HfO2 (Pca2₁), (001) film, equibiaxial strain -3% (tensile positive) by r²SCAN+rVV10 → effective coordination number around Hf 6.8, mean bond length at Hf sites 2.107 Å, effective coordination number around O 3.4, mean bond length at O sites 2.104 Å